Computed values

With r²SCAN, we obtain for TiNiB4 (P6/mmm, No. 191) a mean Bader charge (Ti) of 1.56 e, a mean Bader charge (Ni) of 0.44 e and a mean Bader charge (B) of -0.50 e.

Calculations on K2MnBr4Cl2 (C2/m, No. 12) with r²SCAN+U+rVV10 yield a mean Bader charge (K) of 0.87 e, a mean Bader charge (Mn) of 1.51 e, a mean Bader charge (Br) of -0.52 e and a mean Bader charge (Cl) of -0.59 e.

With r²SCAN+rVV10, we obtain for PtTe2 (Cmcm, No. 63) a mean Bader charge (Pt) of -0.45 e and a mean Bader charge (Te) of 0.22 e.

Calculations on RbBiHgCl6 (P-31c) with r²SCAN+rVV10 yield a mean Bader charge (Rb) of 0.88 e, a mean Bader charge (Bi) of 1.76 e, a mean Bader charge (Hg) of 0.97 e and a mean Bader charge (Cl) of -0.60 e.